compound	symmetry	theory	remark	heat of formation [eV per atom]	experiment
NaO	P6₃/mmc	r2SCAN meta-GGA	-	-1.18	NaO (hexagonal, P-62m): formation enthalpy = -1.33 eV/atom (298 K)
Zn₃NbZr₄	P4/mmm	optB88-vdW	-	-0.18	-
NiCuCo₁₀	Cm	WC	doubtful: it includes the strain energy of another functional's geometry	0.03	-
Sc5AgSe4S4	Imm2	DFT (PBEsol)	-	-1.61	-
MgCa₂S₃	Immm	SevenNet-0 (machine-learned potential)	-	-1.87	-
FrICl2	R-3m	PET-MAD-S 1.6+D3(BJ) (machine-learned potential)	-	-1.51	-
Al₂Ti	P6₃/mmc	r2SCAN meta-GGA	-	-0.40	-
PdRh₄Mg₅	P4/mmm	HSE06 hybrid DFT	doubtful: it includes the strain energy of another functional's geometry	-0.70	-
Zn₈RhMg₃	R3m	optB86b-vdW	doubtful: it includes the strain energy of another functional's geometry	-0.18	-
Rh₁₂Ir₃Fe	P4/mmm	r2SCAN meta-GGA	-	-0.03	-
GeSi₂O₆	C2/c	DFT (PBEsol)	-	-2.44	-
Tl₂Zn₃Se₆	R3	AM05	doubtful: it includes the strain energy of another functional's geometry	-0.41	-